{"formula": "single Ni atom adsorbed at an A-type, square-microfaceted step of Ru(0001)", "xc": "transition-state theory on RPBE with PBEsol's prefactor", "remark": "the same calculation in r2SCAN+rVV10 missed its lab check on barriers; the prefactor is assumed, and may be tenfold off", "rate per path of descending the step by exchange (25 °C) [s⁻¹]": 0.036, "rate per path of descending the step by exchange (100 °C) [s⁻¹]": 23, "rate per path of descending the step by exchange (250 °C) [s⁻¹]": 37000, "rate per path of descending the step by exchange (400 °C) [s⁻¹]": 2.2e+06}